DFT results

According to transition-state theory on optB88-vdW//r²SCAN+rVV10 (no better than guessing on published processes), the initial uptake of tricarbonyl(trimethylenemethane)ruthenium after the inhibitor acetic acid (100 Pa; a layer with a one-molecule gap in each cell wherever it stays) on bare Ru(0001) versus hydroxylated monoclinic ZrO<sub>2</sub>(-111), with 4.5 bridging OH per nm² (precursor at 10 Pa) (remark: r2SCAN+rVV10 missed its lab check on sticking probabilities; first steps on ideal surfaces, not a film's selectivity; this approach missed its lab check on selectivity; uptake on Ru(0001) is rough; uptake on ZrO2 may be too low) has a log10 of the uptake rate on Ru(0001) over that on ZrO2 (150 °C) of -9.9, a log10 of the uptake rate on Ru(0001) over that on ZrO2 (250 °C) of -8.4 and a log10 of the uptake rate on Ru(0001) over that on ZrO2 (350 °C) of -7.2.